gas-phase oxidative addition Ru(C2H5)Cp(CO) + SiH2Cl2 → Ru(SiH2Cl)(C2H5)CpCl(CO) by ωB97X-D3(BJ) (remark: the bond is only partly broken in the product) -> partial charge on the product's ruthenium atom (Hirshfeld scheme) 0.34 e
gas-phase reaction Ru(C2H5)Cp(CO) + Si(OH)2(OSiH3)2 → RuH(OSi(OH)(OSiH3)2)(C2H5)Cp(CO), second reactant: a molecular model of a geminal silanol; surface modeled: silica by ωB97X-D3(BJ) (remark: a species has a lower, rearranged form) -> partial charge on the product's ruthenium atom (Hirshfeld scheme) 0.45 e